{"compound": "Ce₂YCd₉", "space_group": "Immm", "method": "SCAN+rVV10", "remark": "doubtful: it includes the strain energy of another functional's geometry", "ΔHf [eV atom⁻¹]": -0.31}
{"compound": "ordered Cd₀.₂Hg₀.₄Zn₀.₄Se", "space_group": "F222", "system": "Sb incorporated on the Se sublattice (SbSe) (next to 2 Hg and 2 Zn), 1 in 15", "method": "r2SCAN+D3(BJ)", "substitutional energy [eV]": 1.96}
{"compound": "Ce₂Pd₂Cd", "space_group": "P4/mbm", "method": "r²SCAN", "electronic DOS in a window of about ±0.2 eV centered on the Fermi energy [states/eV per atom]": 1.544, "spin polarization near the Fermi level [%]": 58.39, "maximum local spin moment [μB]": 0.812}
{"compound": "MgTaIrZn", "space_group": "F-43m", "system": "(110) surface, 8.9 Å film", "method": "MACE-MPA-0 (machine-learned potential)", "E_surf [J m-2]": 1.50}
{"compound": "Ta₅MoPt₁₀", "space_group": "Immm", "method": "HSE", "V/N [Å³ per atom]": 15.7}
{"compound": "CrFe4Ir", "space_group": "F-43m", "system": "neutral Cr vacancy, 24-atom cell", "method": "PBEsol+DMFT", "maximum dynamically screened moment of a d shell in the paramagnetic state [μB]": 1.248, "largest unscreened (instantaneous) d-shell local moment [μB]": 2.484}
{"compound": "Pt₃Te₂", "space_group": "R32", "method": "GGA-PBEsol", "electronic DOS in a window of about ±0.2 eV centered on the Fermi energy [states/eV per atom]": 0.308, "Voigt–Reuss–Hill shear modulus [GPa]": 37.71, "Hill-averaged Young's modulus [GPa]": 102.7, "elastic stiffness c11 [GPa]": 187.5, "elastic stiffness c12 [GPa]": 116.5, "elastic stiffness c13 [GPa]": 78.67}
{"compound": "Sc₄PdCu₂Ga", "space_group": "R3̄m", "method": "GAM", "remark": "doubtful: it includes the strain energy of another functional's geometry", "ΔHf [eV atom⁻¹]": -0.39}